DFT results

| formula | symmetry | theory | remark | calculated energy gap [eV] |
|---|---|---|---|---|
| BaPr2MnS5 | I4/mcm | PBE | 4f levels left out | 0.90 |
| rubidium cadmium arsenide (RbCdAs) | P-6m2, #187 | HSE06 | - | 0.32 |